Simulation summary

## In₂Ir₂PdZnZr₃ (Amm2)
MACE-MPA-0 (machine-learned potential) results
Hill-averaged shear modulus G_H: 46.27 GPa
Young's modulus E in the Hill approximation: 123.3 GPa
ν_VRH: 0.333
longitudinal sound speed in the polycrystalline material: 4.205 km/s
shear sound speed (polycrystalline): 2.105 km/s
Debye temperature from elastic wave velocities: 264.8 K

## UO2H2 (R-3m)
rVV10 results
Hill-averaged shear modulus G_H: 18.35 GPa
Young's modulus E in the Hill approximation: 45.85 GPa
C11: 107.4 GPa
C12: 41.29 GPa
C13: 7.50 GPa